crystal, system, theory, remark, result
vacant O site near the interface of the HfO2/SiO2 stack on the (110) face of Si, "0.5 Å into the amorphous SiO2 from interface 1, the upper (110) face of Si against SiO2, total charge 0, reaction: Si-Si + HF → Si-F + H-Si", HSE06 + transition-state theory with a kT/h prefactor, one path at one site in one model; not checked against measurements, log10(k_f/s⁻¹) with zero-point energy correction at 125 °C 10.6; log10(k_f/s⁻¹) with zero-point energy correction at 400 °C 11.8; log10 of the ZPE-corrected reverse rate constant in s⁻¹ at 125 °C -18.2; log10 of the ZPE-corrected reverse rate constant in s⁻¹ at 400 °C -5.2
•Ga≡N3 defect near the interface of SiO2 on polar-face Al0.25Ga0.75N, "0.6 Å into the Al0.25Ga0.75N from interface 1, the metal face, (0001), of Al0.25Ga0.75N against SiO2, total charge 0, reaction: among the atoms of Ga• + H2O, a step that breaks Ga-O and O-H and forms Al-O, Ga-H, Ga-O and Ga-O", r2SCAN + transition-state theory with a kT/h prefactor, one path at one site in one model; a more direct path may be much lower; may include a change elsewhere in the stack; the reactants have a lower arrangement; not checked against measurements, log10(k_f/s⁻¹) with zero-point energy correction at 125 °C -4.3; log10(k_f/s⁻¹) with zero-point energy correction at 400 °C 2.9
near-interface C dangling bond with three Si neighbours in SiO2 on the polar 4H-SiC surfaces, "0.8 Å into the 4H-SiC from interface 2, the C face, (000-1), of 4H-SiC against SiO2, total charge 0, reaction: C-H + H2O → C-OH + H2", r2SCAN + transition-state theory with a kT/h prefactor, one path at one site in one model; a lower spin state wasn't relaxed; not checked against measurements, log10(k_f/s⁻¹) with zero-point energy correction at 125 °C -60.9; log10(k_f/s⁻¹) with zero-point energy correction at 400 °C -30.5; log10 of the ZPE-corrected reverse rate constant in s⁻¹ at 125 °C -35.0; log10 of the ZPE-corrected reverse rate constant in s⁻¹ at 400 °C -15.2
dangling bond of Ge3≡Ge• type near the Ge(001)/GeO2 interface, "0.9 Å into the Ge from interface 1, total charge 0, reaction: Ge-H → bare Ge + H in a nearby bond", HSE06 + transition-state theory with a kT/h prefactor, one path at one site in one model; not checked against measurements, log10(k_f/s⁻¹) with zero-point energy correction at 125 °C -12.1; log10(k_f/s⁻¹) with zero-point energy correction at 400 °C -1.7; log10 of the ZPE-corrected reverse rate constant in s⁻¹ at 125 °C 4.0; log10 of the ZPE-corrected reverse rate constant in s⁻¹ at 400 °C 7.8
an N dangling bond (backed by three Ga) near the interface of HfO2 on GaN(0001), "1.2 Å into the GaN from interface 2, the N face, (000-1), of GaN against HfO2, total charge 0, reaction: N-H → bare N + H on a nearby anion", RPBE + transition-state theory with a kT/h prefactor, one path at one site in one model; not checked against measurements, log10(k_f/s⁻¹) with zero-point energy correction at 125 °C -6.1; log10(k_f/s⁻¹) with zero-point energy correction at 400 °C 1.9
"regular Si–O bond, near-interface, SiO2 on GaN polar faces", "1.4 Å into the amorphous SiO2 from interface 2, the N face, (000-1), of GaN against SiO2, total charge 0, reaction: Si-O + H2 → Si-H + H-O", HSE06 + transition-state theory with a kT/h prefactor, one path at one site in one model; the bonds that change differ from those named; may include a change elsewhere in the stack; not checked against measurements, log10(k_f/s⁻¹) with zero-point energy correction at 125 °C -26.6; log10(k_f/s⁻¹) with zero-point energy correction at 400 °C -10.2; log10 of the ZPE-corrected reverse rate constant in s⁻¹ at 125 °C -3.8; log10 of the ZPE-corrected reverse rate constant in s⁻¹ at 400 °C 3.3
a Si dangling bond (backed by three C) near the interface of Al2O3 on 4H-SiC(0001), "0.9 Å into the 4H-SiC from interface 1, the Si face, (0001), of 4H-SiC against Al2O3, total charge 0, reaction: Si-H + H′2 → Si-H′ + HH′", r2SCAN+rVV10 + transition-state theory with a kT/h prefactor, one path at one site in one model; the same calculation in HSE06 missed its lab check, log10(k_f/s⁻¹) with zero-point energy correction at 125 °C -8.9; log10(k_f/s⁻¹) with zero-point energy correction at 400 °C 0.2; log10 of the ZPE-corrected reverse rate constant in s⁻¹ at 125 °C -8.7; log10 of the ZPE-corrected reverse rate constant in s⁻¹ at 400 °C 0.4
O vacancy near the amorphous SiO2/β-Ga2O3(-201) interface, "5.1 Å into the amorphous SiO2 from interface 1, total charge 0, reaction: Si-Si + H2O → Si-OH + H-Si", r2SCAN + transition-state theory with a kT/h prefactor, one path at one site in one model; an end point may not be fully relaxed; not checked against measurements, log10(k_f/s⁻¹) with zero-point energy correction at 125 °C -1.4; log10(k_f/s⁻¹) with zero-point energy correction at 400 °C 4.7
"regular Si–O bond, near-interface, SiO2 on Si0.5Ge0.5(001), strained to Si", "0.6 Å into the Si0.5Ge0.5 from interface 1, total charge 0, reaction: Si-O + H2O → Si-OH + H-O", r2SCAN+rVV10 + transition-state theory with a kT/h prefactor, one path at one site in one model; not checked against measurements, log10(k_f/s⁻¹) with zero-point energy correction at 125 °C -5.8; log10(k_f/s⁻¹) with zero-point energy correction at 400 °C 2.1; log10 of the ZPE-corrected reverse rate constant in s⁻¹ at 125 °C 7.6; log10 of the ZPE-corrected reverse rate constant in s⁻¹ at 400 °C 10.0